First-principles data

According to r2SCAN-D4//ωB97X-D3(BJ), the gas-phase dissociation NiCl2(NHMe2) → NiCl(NHMe2) + Cl (remark: not checked against measurements) has a bond dissociation energy at 0 K of 3.71 eV.
At the r2SCAN+rVV10 level, wurtzite GaN alloyed with Er at 41.7% of the cation sites (zero stress, one Ga₂₈Er₂₀N₄₈ special quasirandom structure (SQS)) (remark: not checked against measurements) shows a lattice constant a of 3.438 Å and a lattice constant c of 5.312 Å.
At the optB88-vdW//rev-vdW-DF2 level, the reaction 5 Zn(C2H5)2(g) + MoF5(g) → Mo(s) + 5 Zn(C2H5)F(g) + 5 C2H4(g) + 5/2 H2(g) (remark: this method missed its lab check, putting depositions too far uphill) shows an electronic reaction energy of 2.51 eV, a reaction free energy with each gas at 1 bar (200 °C) of -2.30 eV, a reaction free energy with each gas at 1 bar (300 °C) of -3.15 eV and a reaction free energy with each gas at 1 bar (400 °C) of -4.00 eV.
According to rev-vdW-DF2//r2SCAN+rVV10, SnCl4 adsorbed on amorphous Al₂O₃ surface bearing 7.2 OH groups per nm² (supercell area of 1.11 nm²) (remark: not checked against measurements; one patch of a glass that a learned potential made; the slab has a lower form) has a molecular adsorption energy (negative if bound) of -1.24 eV.
At the r2SCAN level, Cᵢ-As_Si in 4H-SiC [P6₃mc, hexagonal] (4H polytype, charge -1, on the Si site with 4 C at 1.89 to 1.90 Å, atom: Si with 5 C at 1.86 to 1.96 Å, 2.0 Å from the defect) shows a Bader charge of Si (ground state) of 2.79 e and a change in the Bader charge of Si (from the perfect crystal) of 0.06 e.
According to r2SCAN, an O atom (bonded to 1 Ga and 2 Zn; 3.26 Å from the defect) at an O vacancy holding one H (charge -1; as H on metal; the missing O was bonded to 1 Ga and 3 Zn; nearest metals Zn at 1.7 Å, Zn at 1.8 Å, Zn at 2.3 Å, Ga at 2.8 Å and In at 3.5 Å) in amorphous oxide with a metal composition of In:Ga:Zn = 1:2:1 (remark: such values missed their lab check; a learned potential made the glass; metals trap two of the electrons, and in HSE06 such forms are almost never as stable as charge +1) has a quadrupole coupling C_Q of ¹⁷O of 3.81 MHz and a field-gradient asymmetry η of 0.48.
According to transition-state theory on r2SCAN+rVV10, RuO4 adsorbed on a full inhibitor layer of thiophene (bound by thiophene → C4H4S*; 2.5 per nm²), less one molecule per cell, on bare Ru(0001) slab (surface cell area 1.57 nm², p = 10 Pa) (remark: not checked against measurements; with estimated vibrations) has a log10 of the equilibrium fractional coverage by the intact molecule, ignoring reactions (250 °C) of 0.0.
According to ωB97M-V//r2SCAN+rVV10, atomic Cl adsorbed on chlorinated monoclinic HfO2(-111), with 2.3 terminal Cl and 6.9 bridging Cl per nm² (0.76 adsorbates per nm²) (remark: not checked against measurements) has an adsorption energy (negative if bound) of -0.32 eV and an adsorption energy (against half a free Cl2 molecule) of 0.93 eV.
According to HSE06 on r2SCAN+rVV10 geometries, t-phase HfO₂ (P42/nmc) with 3.12% Ca (cation-site basis) and 1.56% compensating O vacancies (O-site basis) (coherent with the (001) plane of the polar phase at -1% biaxial strain, in its own most stable orientation, one SQS supercell (Hf₃₁CaO₆₃)) (remark: not checked against measurements) has a calculated band gap (counting any defect levels) of 5.81 eV.
At the DD-r2SCAN level, the point defect V_N in beta-Si₃N₄ [P6₃/m, hexagonal] (N site surrounded by 3 Si atoms averaging 1.74 Å away, m_tot(q = 0) = 1 μB, m_tot(q = -1) = 0 μB, q = 0 not in its ground-state configuration) (remark: such values missed their lab check) shows a vertical emission energy if radiative (electron capture at charge 0) of 2.19 eV, a vertical photoionization energy (electron release from charge -1) of 4.35 eV, a vertical emission energy if radiative (hole capture at charge -1) of 2.60 eV and a vertical photoionization energy (hole release from charge 0) of 4.76 eV.
According to r2SCAN, an O atom (bonded to 4 Ga at 1.93 to 2.06 Å) in non-crystalline Ga₂O₃ (pristine, quenched model 4) (remark: such values missed their lab check; a learned potential made the glass; the sign means little, as η is near 1) has a quadrupole coupling C_Q of ¹⁷O of -1.84 MHz and a field-gradient asymmetry η of 0.98.
At the PBE0-D3(BJ) on r2SCAN+rVV10 geometries level, the reaction Si-O + NH3 → Si-NH2 + H-O of one molecule with one Si-O bond in amorphous organosilicate dielectric (SiCOH) with a CH₂ bridge fraction of 0.25 (model composition Si₃₂C₁₆O₄₈H₃₂) (local geometry of one site selected for a low transition state: Si–O 1.62 Å, Si–O–Si 135°, 4 O nearest neighbours at the attacked Si, 2 Si at the leaving O) (remark: the glass is a bond-switching model) shows a calculated gap of the cell at Γ (before the molecule comes) of 7.01 eV, a calculated gap of the cell at Γ (with the molecule beside it, before it reacts) of 7.01 eV, a calculated gap of the cell at Γ (at the transition state) of 7.04 eV and a calculated gap of the cell at Γ (in the product) of 7.08 eV.
At the r2SCAN level, a Zn atom (bonded to 4 O; 3.22 Å from the defect) at an O vacancy (charge 0; the missing O was bonded to 1 In and 3 Zn; nearest metals Zn at 1.7 Å, In at 1.9 Å, Zn at 2.1 Å, Zn at 2.4 Å and Zn at 3.2 Å) in amorphous indium zinc oxide with an atomic In:Zn ratio of 1:3 (remark: not checked against measurements; a learned potential made the glass; it may ionize in a larger cell; with the core hole its sign may differ) shows an initial-state Zn 1s binding-energy shift (relative to its element's mean in the defect-free film) of -0.24 eV and an initial-state Zn 1s binding-energy shift (relative to the same atom without the defect) of 0.14 eV.
According to r2SCAN, polar orthorhombic (Pca21) HfO2 with Si on 3.12% of the cation sites and uncompensated vacancies on 1.56% of the O sites (stress-free, one quasi-random Hf31SiO63 cell, single domain, axis 1 the long one and 3 along the polarization as counted from fluorite) (remark: not checked against measurements) has an elastic constant C11 of 358 GPa, an elastic constant C22 of 396 GPa, an elastic constant C33 of 393 GPa, an elastic constant C23 of 132 GPa, an elastic constant C13 of 103 GPa and an elastic constant C12 of 136 GPa.
According to PBEsol ΔSCF on HSE06 geometries, an Al atom (bonded to 5 O at 1.75 to 1.94 Å; 1.6 Å into the amorphous Al2O3 from the interface at the C face (000-1) of 4H-SiC) in a stack of 4H-SiC(0001) with an overlayer of Al₂O₃ (remark: atoms' shifts narrowly missed their lab check; one small model of the interface; the frozen core made Al's shifts 12% off in test molecules) has a core-level Al 2p binding-energy shift (relative to the mean line inside the amorphous Al2O3) of -0.36 eV, an initial-state part of the Al 2p shift (relative to the mean line inside the amorphous Al2O3) of -0.09 eV and a final-state (screening) part of the Al 2p shift (relative to the mean line inside the amorphous Al2O3) of -0.27 eV.
At the r2SCAN+rVV10 level, the reaction Si-O + HF → Si-F + H-O of one molecule with one Si-O bond in densified amorphous SiO₂ network (attack at the Si of one SiO4 unit, 1.63 Å bond taken as typical, leaving O shared by 2 Si with a bridging angle of 131°) (remark: this method missed its lab check on reaction energies; the glass is a bond-switching model) shows a reaction energy (from the free gas and the empty glass, negative if favourable) of 0.32 eV.